Computed values

CsCl-type InRh, substitutional Si impurity at the In site (Si_{In}), dopant: Si, 6.25% / hybrid DFT (HSE06) / DOS near EF (about ±0.4 eV) 0.437 states/eV per atom
trigonal MoReS2Te2 [No. 156], substitutional Bi impurity at the Re site (Bi_{Re}) (site 1 of 2), substitution level 1/6 / DFT (r2SCAN) / DOS near EF (about ±0.4 eV) 0.393 states/eV per atom
Au2Zn2In [P4/mbm] / DFT-PBEsol / DOS near EF (about ±0.4 eV) 0.301 states/eV per atom
rhombohedral Ba4Zn3 [No. 166], neutral Zn vacancy (V_{Zn}) (8-fold site), supercell of 28 atoms / hybrid DFT (HSE06) / DOS near EF (about ±0.4 eV) 0.949 states/eV per atom
monoclinic Co3Ge8Ni5 [No. 6], substitutional Sb impurity at the Ge site (Sb_{Ge}) (site 2 of 8), substitution level 1/16 / DFT (r2SCAN) / DOS near EF (about ±0.4 eV) 0.354 states/eV per atom
PdAu3 [Pmm2], neutral O interstitial, 32-atom cell / hybrid DFT (HSE06) / DOS near EF (about ±0.4 eV) 0.271 states/eV per atom
cubic Cu7Ge [No. 225] / MS1 (remark: doubtful) / DOS near EF (about ±0.4 eV) 0.307 states/eV per atom
orthorhombic C4Ga4Mo7Ta [No. 39], dopants far apart / hybrid DFT (HSE06) / DOS near EF (about ±0.4 eV) 0.442 states/eV per atom
tetragonal O4TiV [No. 109] / DFT-PBEsol / DOS near EF (about ±0.4 eV) 0.333 states/eV per atom / spin polarization P close to the Fermi level 79.46 % / GH 101.1 GPa / E_VRH 262.5 GPa / C11 435.8 GPa / C12 66.86 GPa
cubic Ir4SrY [No. 216] / vdW-DF3-opt1 / DOS near EF (about ±0.4 eV) 0.777 states/eV per atom
BaCaAu2In2 [C2/m] / DFT (r2SCAN) / DOS near EF (about ±0.4 eV) 0.615 states/eV per atom
trigonal AgCuMg3Y3Zn [No. 143], substitutional Al impurity at the Zn site (Al_{Zn}), substitution level 1/6 / hybrid DFT (HSE06) / DOS near EF (about ±0.4 eV) 0.668 states/eV per atom
hexagonal AlGaPZr6 [No. 174] / DFT (r2SCAN) / DOS near EF (about ±0.4 eV) 0.870 states/eV per atom / GH 68.29 GPa / E_VRH 172.6 GPa / alloy formation enthalpy from the P-62m parent compounds Zr6Al2P and Zr6Ga2P 0.226 meV per atom / Hill-averaged Poisson ratio 0.264 / speed of sound (longitudinal, polycrystalline) 5.881 km/s
orthorhombic Cu2HgS2SnTe2 [No. 42], substitutional Ga impurity at the Hg site (Ga_{Hg}), substitution level 1/4 / AM05 / DOS near EF (about ±0.4 eV) 0.192 states/eV per atom
tetragonal Sr3YZn4 [No. 123], neutral Zn vacancy (V_{Zn}) (5-fold site), supercell of 32 atoms / r2SCAN+SOC / DOS near EF (about ±0.4 eV) 0.701 states/eV per atom
monoclinic CNSc4 [No. 12], neutral interstitial B (B_{i}), supercell of 36 atoms / DFT-PBEsol / DOS near EF (about ±0.4 eV) 0.706 states/eV per atom
orthorhombic AuMg2Sr [No. 63], substitutional K impurity at the Sr site (K_{Sr}), substitution level 1/8 / DFT (r2SCAN) / DOS near EF (about ±0.4 eV) 0.511 states/eV per atom
orthorhombic Cl2OOs [No. 71], substitutional F impurity at the O site (F_{O}), substitution level 1/9 / rVV10 (remark: doubtful) / DOS near EF (about ±0.4 eV) 0.273 states/eV per atom
tetragonal Ba2O9Ti5 [No. 123], neutral interstitial H (H_{i}), supercell of 32 atoms / hybrid DFT (HSE06) / DOS near EF (about ±0.4 eV) 0.205 states/eV per atom
GeSi8C3 [Pmm2], neutral C vacancy (next to 2 C), 48-atom cell / DFT-PBEsol / DOS near EF (about ±0.4 eV) 0.279 states/eV per atom
TiIrAl3 [Pm-3m] / DFT (LDA) / DOS near EF (about ±0.4 eV) 0.935 states/eV per atom / largest atomic spin magnetic moment 0.001 μB / spin polarization P close to the Fermi level 11.19 %
tetragonal Ga2InTi5 [No. 140], neutral In on the Ti site (In_{Ti}) (11-fold site), supercell of 32 atoms / DFT-PBEsol / DOS near EF (about ±0.4 eV) 1.150 states/eV per atom
tetragonal Au3Ga4La2Mg [No. 115], neutral Ga vacancy (V_{Ga}) (site 2 of 3), supercell of 30 atoms / HISS / DOS near EF (about ±0.4 eV) 0.418 states/eV per atom
fluorite-type CoSi2 [No. 225] / TPSS / DOS near EF (about ±0.4 eV) 0.364 states/eV per atom
rhombohedral Ba5LiNb4O15 [No. 166] / HISS / DOS near EF (about ±0.4 eV) 0.142 states/eV per atom
tetragonal Co4NiSi10 [No. 139] / v2-sregTM / DOS near EF (about ±0.4 eV) 0.292 states/eV per atom
TaVSi [P-62m] / PBEsol+SOC / DOS near EF (about ±0.4 eV) 0.848 states/eV per atom / largest atomic spin magnetic moment 0.633 μB / maximum on-site orbital magnetic moment (absolute value) 0.043 μB
D03 Fe3Ga [Fm-3m], Sn substituting for Ga, 25% Sn / LDA (VWN) / DOS near EF (about ±0.4 eV) 1.024 states/eV per atom / spin polarization P close to the Fermi level -34.27 % / total spin magnetic moment of the cell 24.49 μB / largest atomic spin magnetic moment 2.515 μB
rhombohedral AuBaMg2 [No. 160], substitutional Cd impurity at the Au site (Cd_{Au}), substitution level 1/8 / DFT (r2SCAN) / DOS near EF (about ±0.4 eV) 0.700 states/eV per atom
hexagonal B6NbSc2 [No. 191], substitutional C impurity at the B site (C_{B}), dopant: C, 5.56% / WC / DOS near EF (about ±0.4 eV) 0.154 states/eV per atom
orthorhombic AlAuB2V4 [No. 38] / r2SCAN+D3(BJ) / DOS near EF (about ±0.4 eV) 0.506 states/eV per atom
triclinic Ba2O10Ru3 [No. 2], neutral O vacancy (V_{O}) (site 2 of 4), supercell of 30 atoms / hybrid DFT (HSE06) / DOS near EF (about ±0.4 eV) 0.234 states/eV per atom